DFT results

According to r²SCAN, Ba2MgUO6 in Fm-3m has a highest O NQR frequency of 0.122 MHz.
According to r²SCAN, LaZrNi2As2 in P-3m1 has a highest As NQR frequency of 0.676 MHz.
According to r²SCAN+rVV10, Fr₂CuAsCl₆ in Fm3̄m, cubic has a highest Cl NQR frequency of 17.7 MHz.
According to r²SCAN+rVV10, Cs₂PbGeBr₆ in Fm3̄m, cubic has a highest Br NQR frequency of 90.5 MHz.